First-principles data

formula  case  functional  remark  change in work function on coating (the step in the vacuum level, with no band bending) [eV]
clean TiO2 anatase (101)  ordered monolayer of the carboxylic acid C12H25NO2 (R-COOH → RCOO* + H*, R = 11-aminoundecyl, H* on a surface anion), surface density 3.45 molecules per nm², 2 in each cell  optB88-vdW on rev-vdW-DF2 geometries  this kind of calculation missed its lab check; such changes were mostly too negative  -1.07